Computed values

formula	case	method	remark	result
hydroxylated α-Al2O3(0001) surface with 15.3 bridging OH groups per nm²	band of the bend of CH bonded to two C (the 9th highest in wavenumber of 9 such; one mode per cell) at the reacting site after the step O-H* + SiPh(OMe)3 → O-SiPh(OMe)2* + MeOH, 1.4 nm² per periodic cell	rev-vdW-DF2	not checked against measurements; the product may have lower forms	surface-normal component of the infrared intensity per cell 33 km/mol
aqueous cleavage of the Si-O bond of Si(CH2Cl)(CH3)2-OSiH3 (a cluster model of a silylated oxide or low-k film) by HF	associative pathway, 3 additional explicit waters, etchant concentration 1 mol/L	ωB97M-V/C-PCM//B3LYP-D4	this method missed its lab check; the change with temperature is unreliable	base-10 logarithm of the per-bond Eyring rate in s⁻¹ at 80 °C and an etchant concentration of 1 mol L⁻¹ -6.0